RbCuZrSe3 (rubidium copper zirconium selenide) in No. 63 by DFT-r2SCAN → magnetization M 0.00 Bohr magnetons per atom
KNa2AuO2 (potassium sodium gold oxide) in No. 58 by DFT-HSE06 → theoretical Eg^dir 3.71 eV
KNa2Au3Te3 in R-3c by r2SCAN+rVV10 → magnetization M 0.00 Bohr magnetons per atom
K4TiS4 in P-43m by DFT-PBE → average volume per atom 30.1 Å3/atom
thiospinel CuNi2S4 by DFT-r2SCAN → magnetization M 0.14 Bohr magnetons per atom
BFe2LiO5 in No. 10 by r2SCAN+U → average volume per atom 9.4 Å3/atom
NaRu4P4 (sodium ruthenium phosphide) in No. 123 by r2SCAN+rVV10 → formation energy per atom -0.60 eV/atom
SnO2 (tin oxide) in No. 164 by r2SCAN+rVV10 → theoretical Eg^dir 2.58 eV; vs measured: SnO2 (P42/mnm): band gap 3.5 eV (n-type electrode)
LiCrF5 (lithium chromium fluoride) in No. 15 by r2SCAN+U → formation energy per atom -2.82 eV/atom
Sc2Co3Si (scandium cobalt silicide) in No. 194, ISPIN = 1 by DFT-r2SCAN → modulus of rigidity (G) 87 GPa, Young's modulus E 223 GPa
Mg2Nb3B4O3 in P-3m1 by DFT-PBE → magnetization M 0.00 Bohr magnetons per atom
CaCl2Se6Zr3 in No. 166 by r2SCAN+rVV10 → volumetric mass density 4.54 g/cm^3, energy relative to competing phases 24 meV atom⁻¹, cohesion energy 5.11 eV/atom
USi (uranium silicide) in No. 74 by DFT-PBE → average volume per atom 18.1 Å3/atom
HfCo2P2 (hafnium cobalt phosphide) in No. 62 by DFT-r2SCAN → volumetric mass density 9.38 g/cm^3, cohesion energy 5.32 eV/atom, Fermi-level density of states 0.43 per eV per atom
BaGa2O4 (barium gallium oxide) in No. 40 by r2SCAN+U → formation energy per atom -2.53 eV/atom
La3Mn2Si2H5 in I4/mmm by DFT-r2SCAN → formation energy per atom -0.69 eV/atom
Th3Rh2HgPb3 intermetallic in No. 186, ISPIN = 1 by DFT-r2SCAN → theoretical bandgap 0.00 eV
Fe2ReO6 (iron rhenium oxide) in No. 136 by r2SCAN+rVV10 → theoretical bandgap 0.10 eV
Ca4Al2(CO3)(OH)12·5H2O in No. 1 by DFT-HSE06 → theoretical Eg^dir 6.53 eV
Tl2CO3·H2O in Cm by DFT-r2SCAN → volumetric mass density 6.10 g/cm^3, cohesion energy 4.20 eV/atom
AuSbSe3Tl2 in No. 198 by r2SCAN+rVV10 → magnetization M 0.00 Bohr magnetons per atom
Lu2MnFeO6 (lutetium manganese iron oxide) in No. 14 by DFT-r2SCAN → formation energy per atom -2.88 eV/atom
AgSbTe2 in No. 227 by DFT-PBE → formation energy per atom -0.09 eV/atom; vs measured: AgSbTe2 (Fm-3m): formation enthalpy -44.5 kJ/mol (298 K, EMF)
CsBiCl6 in F-43m by HSEsol → theoretical Eg^dir 1.87 eV, volumetric mass density 3.22 g/cm^3, energy relative to competing phases 93 meV atom⁻¹